- Sn₂PdLa₈, slab cut parallel to the (001) plane, thickness ≈ 13 Å, indices referred to the ordered cell, Lu substituted for the outermost La: GGA-PBEsol mean distance to the closest neighbouring atom 3.041 Å, thickness excluding van der Waals radii 11.47 Å, nearest-neighbour separation between a substitutional atom and the host film 2.622 Å
- rhombohedral BiCa₂Sb (112̄0) in R3m, 9.8 Å thick layer: LDA (remark: doubtful: it includes the strain energy of another functional's geometry) γ_surf 0.74 J/m^2
- Mo2V2S3Te5 in P3m1, neutral V-on-Te antisite (site 5 of 5), 36-atom cell, from the pure elements: rVV10 formation energy E_f 1.73 eV
- Ga3Al2BAs6 in P3m1: r²SCAN unit-cell edge length a 3.919 Å, c-axis lattice parameter 19.25 Å
- tetragonal Pd₃Te₄ in I4₁/amd, Ni_Pd (4-fold site), 1/12 substitution: r²SCAN+rVV10 substitution energy 0.36 eV
- orthorhombic Al₈SiCN₄S₂ in Amm2: HSE06 theoretical bandgap energy 0.00 eV
- rhombohedral Sn₂AuSb in R3̄m, neutral Sb_Au, pure-element reservoirs, 28-atom supercell: HSE06 (remark: doubtful: it includes the strain energy of another functional's geometry) formation energy E_f 0.25 eV
- monoclinic Nb₂ZrTe₆ in C2/m: HSEsol density of states within about 0.2 eV of the Fermi energy 0.394 states/eV per atom